Simulation summary

Within HSE, a thin film exposing the (101) face of Si₂Ti₂W (approximately 11 Å thick, indexed in the unit cell of the ordered structure) is found to have an average DOS within approximately ±0.2 eV of the Fermi level of 0.344 states/eV per atom.
A neutral missing Se atom in CuSe₄Ta₄Te₄ (No. 216) (52 atoms per supercell, pure elements as reference) was studied in r²SCAN+D3(BJ), where its formation enthalpy equals 3.82 eV.
Co₂Ni₅Pd₇ (No. 156) was studied in AM05, where its average DOS within approximately ±0.4 eV of the Fermi level equals 1.450 states/eV per atom, its spin polarization near EF equals -59.93 % and its maximum local spin moment equals 1.964 Bohr magnetons.
Within HISS, substitutional Al on the Ge site (site 2 of 4) in CuGe₄Zr₂ (No. 63) (12.5% Al doping) is found to have an average DOS within approximately ±0.4 eV of the Fermi level of 0.260 states/eV per atom.
Within r²SCAN+D4, the (100) surface of Br₂Cl₄Cs₂Te (No. 139) (3.8-Å-thick slab) is found to have a VBM depth below vacuum of 6.49 eV.
A neutral missing Ti atom in Al₃MoTi₄ (No. 123) (32 atoms per supercell, pure elements as reference) was studied in r²SCAN+D3(BJ)-ATM, where its formation enthalpy equals 1.98 eV.
A neutral Sc vacancy (site 2 of 2) in Sc2SeS (R3m) (52-atom cell) was studied in r²SCAN+D3(BJ) (remark: doubtful: the average over energy may be far from the value at the Fermi level itself, and can even change the other way), where its average DOS within approximately ±0.4 eV of the Fermi level equals 0.325 states/eV per atom.
Substitutional C on the O site in Al₃La₉O₂ (No. 164) (1-in-4 replacement) was studied in r²SCAN, where its substitution energy E_sub equals 5.04 eV.
Within GGA-PBEsol, AlCu₂InS₃Te (No. 1) is found to have a volume of 21.4 A^3/atom.
Within rev-vdW-DF2, the (100) surface of LaPdSiZn₂ (No. 44) (8.5-Å-thick slab) is found to have a WF of 3.68 eV.
AgPdSi₂Sr (No. 119) was studied in OFR2, where its average DOS within approximately ±0.2 eV of the Fermi level equals 0.430 states/eV per atom.
Within BEEF-vdW, Ge₃Se₅Y₈ (No. 166) (remark: doubtful: it includes the strain energy of another functional's geometry) is found to have a formation energy of -1.51 eV per atom.
Within HSE, Pd₂Zn₇Zr₃ (No. 12) is found to have an average DOS within approximately ±0.4 eV of the Fermi level of 0.691 states/eV per atom.
B₂La₂N₃Ni₂Y (No. 139) was studied in HSE, where its computed band gap equals 0.00 eV.
Within GGA-PBEsol, the (100) surface of LaPt₃Sb (No. 107) (12.5-Å-thick slab) is found to have an average DOS within approximately ±0.2 eV of the Fermi level of 0.540 states/eV per atom.
Substitutional Cd on the Zn site in Bi₂MnO₆Zn (No. 146) (1-in-4 replacement) was studied in GGA-PBEsol, where its total spin moment per cell equals 12 Bohr magnetons and its maximum local spin moment equals 2.469 Bohr magnetons.
Within GFN1-xTB (tight binding), substitutional Zr on the Nb site (site 1 of 2) in Nb₃S₄ (No. 164) (1-in-12 replacement) is found to have an average DOS within approximately ±0.4 eV of the Fermi level of 1.105 states/eV per atom.
The (100) surface of Rb4GaI5 (I4) (22.5 Å film) was studied in rev-vdW-DF2 (remark: doubtful: it includes the strain energy of another functional's geometry), where its surface energy σ equals 0.18 J/m².
Substitutional vanadium on the Si site in D03 triiron silicide (1-in-8 replacement) was studied in PET-OMat-S (machine-learned potential), where its substitution energy E_sub equals 1.02 eV.
Within HSE, a neutral missing Si atom (next to 2 Ge, 1 Si and 1 Sn) in Ge₃Si₄Sn (No. 38) (32 atoms per supercell, pure elements as reference) (remark: doubtful: it includes the strain energy of another functional's geometry) is found to have a formation enthalpy of 1.93 eV.
Within r²SCAN+D3(BJ), BiCl₄Sb₃Se₄ (No. 8) is found to have a computed band gap of 1.31 eV.
The (001) surface of MnAu2Sn6 (Immm) (14.3 Å film) was studied in r²SCAN, where its net magnetic moment μ equals 0.30 Bohr magnetons per atom.
A thin film exposing the (100) face of Sc₇Y₃ (approximately 8 Å thick, {110} in cubic notation, with hafnium replacing the outermost scandium) was studied in GGA-PBEsol, where its WF equals 3.17 eV.
Within HSE, AgAuO₄Sr₂ (No. 12) is found to have a computed widest band gap in the vicinity of the Fermi level of 2.581 eV and a computed E_LUMO − E_HOMO of 2.581 eV.